DFT results

The (001) surface of MgZrSb [P4/nmm] (14.7 Å film) was studied in r2SCAN, where its average distance from each atom to its closest neighbor equals 2.999 Å, its geometric slab thickness excluding atomic radii equals 11.99 Å and its minimum nearest-neighbour distance equals 2.883 Å.
YC [C2/m] was studied in PBEsol, where its atomic volume equals 17.6 Å³ per atom.